DFT results

| formula | space group | system | theory | calculated energy band gap [eV] |
|---|---|---|---|---|
| Li-Zr-Cu compound LiZrCu4 | F-43m, cubic | - | r2SCAN | 0.00 |
| Sn5SiGe6 | P3m1, trigonal | -3% biaxial strain in the (0001) plane | r2SCAN | 0.00 |
| Ag2InSbSe4 | Cccm, orthorhombic | - | HSE06 | 0.00 |
| Sc-Co-Sn compound Sc2CoSn | P4/mmm, tetragonal | - | HSE06 | 0.00 |